First-principles data

Compound	Case	Functional	Remark	Desorption energy of the volatile etch product [eV]
fluorinated β-phase Ga2O3(010) with 11.6 F per square nanometre	reaction Ga(CO)2* + 3 F* → Ga vacancy + GaF3(CO)2(g) at a top Ga atom (originally bonded to 3 F and 2 O), 1.37 nm^2 surface supercell	ωB97M-V//r²SCAN+rVV10	not checked against measurements; a state may be metastable; the surface is metastable, as it has a lower form	4.36